Simulation summary

Dy1 Ni4 Th1 [Pmmm] / r²SCAN / bulk modulus 118 GPa
Co2 Nb1 Sc2 [Immm] / r²SCAN / bulk modulus 114 GPa